{"compound": "wurtzite GaN (10-10)", "space_group": "P63mc", "system": "8.3 Å film", "method": "RPBE", "remark": "doubtful: it includes the strain energy of another functional's geometry", "surface energy per unit area [J/m2]": 1.6}
{"compound": "WGeSi (100)", "space_group": "Cmcm", "system": "9.2 Å film", "method": "PET-OMat-S (machine-learned potential)", "surface energy per unit area [J/m2]": 1.7}
{"compound": "tetragonal ZrO2 (100)", "system": "7.2 Å film", "method": "DFT-LDA", "remark": "doubtful: it includes the strain energy of another functional's geometry", "surface energy per unit area [J/m2]": 1.3, "experiment": "ZrO2 (tetragonal, P42/nmc): mean surface energy 0.9 J/m² (powder, nanostructure, surface enthalpy, nanocrystalline, area from XRD crystallite size, oxide melt solution calorimetry)"}
{"compound": "NiFe", "space_group": "P4/nmm", "system": "(110) surface, 3.5 Å film", "method": "DFT-LDA", "remark": "doubtful: it includes the strain energy of another functional's geometry", "surface energy per unit area [J/m2]": 3.1}
{"compound": "ordered Ge0.5Si0.5O2 (010)", "space_group": "P21/c", "system": "4.4 Å film", "method": "DFT (PBEsol)", "remark": "doubtful: it includes the strain energy of another functional's geometry", "surface energy per unit area [J/m2]": 1.1}
{"compound": "Co2Cu (110)", "space_group": "I4/mmm", "system": "9.0 Å film", "method": "EAM (force field)", "surface energy per unit area [J/m2]": 1.9}
{"compound": "FeNiB2 (010)", "space_group": "P21/m", "system": "6.0 Å film", "method": "DFT (PBE)", "remark": "doubtful: it includes the strain energy of another functional's geometry", "surface energy per unit area [J/m2]": 2.9}
{"compound": "TiIn (110)", "space_group": "P4/mmm", "system": "8.4 Å film", "method": "PET-OMAD-S (machine-learned potential)", "surface energy per unit area [J/m2]": 1.3}
{"compound": "beta-tin Si (001)", "space_group": "I41/amd", "system": "16.5 Å film", "method": "SevenNet-0 (machine-learned potential)", "surface energy per unit area [J/m2]": 0.6, "experiment": "Si (Fd-3m): surface energy 1.24 J/m² (single crystal, solid-vapour)"}
{"compound": "rutile VO2", "space_group": "P42/mnm", "system": "(001) surface, 4.2 Å film", "method": "PET-OMat-S (machine-learned potential)", "surface energy per unit area [J/m2]": 1.7}
{"compound": "fcc Pd (110)", "system": "8.2 Å film", "method": "PBE+rVV10L", "remark": "doubtful: it includes the strain energy of another functional's geometry", "surface energy per unit area [J/m2]": 2.0, "experiment": "Pd (fcc, Fm-3m): mean surface energy 2.1 J/m²"}
{"compound": "CaSb2", "space_group": "Cmcm", "system": "(100) surface, 9.1 Å film", "method": "DFT (PBEsol)", "surface energy per unit area [J/m2]": 0.8}
{"compound": "ThSb2", "space_group": "P4/nmm", "system": "(100) surface, 4.4 Å film", "method": "r²SCAN+rVV10", "remark": "doubtful: it includes the strain energy of another functional's geometry", "surface energy per unit area [J/m2]": 1.0}
{"compound": "NbSiC2 (10-10)", "space_group": "P63mc", "system": "11.0 Å film", "method": "DFT-LDA", "surface energy per unit area [J/m2]": 1.7}
{"compound": "Ba2N (10-11)", "space_group": "R-3m", "system": "10.1 Å film", "method": "PET-MAD-S 1.6 (machine-learned potential)", "surface energy per unit area [J/m2]": 0.3}
{"compound": "Ru2Co3Si5 (110)", "space_group": "P4/mmm", "system": "8.1 Å film", "method": "r2SCAN meta-GGA", "remark": "doubtful: it includes the strain energy of another functional's geometry", "surface energy per unit area [J/m2]": 1.1}
{"compound": "Sr3As4 (010)", "space_group": "Fdd2", "system": "13.3 Å film", "method": "rev-vdW-DF2", "remark": "doubtful: it includes the strain energy of another functional's geometry", "surface energy per unit area [J/m2]": 0.6}
{"compound": "C54 TiSi2 (001)", "system": "8.5 Å film", "method": "DFT (PBE)", "remark": "doubtful: it includes the strain energy of another functional's geometry", "surface energy per unit area [J/m2]": 1.9}
{"compound": "LaIn3", "space_group": "Pm-3m", "system": "(111) surface, 5.4 Å film", "method": "DFT (PBE)", "remark": "doubtful: it includes the strain energy of another functional's geometry", "surface energy per unit area [J/m2]": 0.7}
{"compound": "LaAl2Pb2 (10-11)", "space_group": "P-3m1", "system": "10.9 Å film", "method": "SevenNet-0 (machine-learned potential)", "surface energy per unit area [J/m2]": 0.6}
{"compound": "3R-CaSi2", "space_group": "R-3m", "system": "(10-11) surface, 12.9 Å film", "method": "SevenNet-0 (machine-learned potential)", "surface energy per unit area [J/m2]": 0.7}
{"compound": "ordered AlP0.6As0.4 (11-20)", "space_group": "R3m", "system": "5.9 Å film", "method": "DFT (PBE)", "remark": "doubtful: it includes the strain energy of another functional's geometry", "surface energy per unit area [J/m2]": 0.9}
{"compound": "rhombohedral LiNbO3 (11-20)", "space_group": "R3c", "system": "7.8 Å film", "method": "DFT (PBE)", "surface energy per unit area [J/m2]": 1.0}
{"compound": "Y2C electride (11-20)", "space_group": "R-3m", "system": "5.3 Å film", "method": "r²SCAN+rVV10", "remark": "doubtful: it includes the strain energy of another functional's geometry", "surface energy per unit area [J/m2]": 1.6}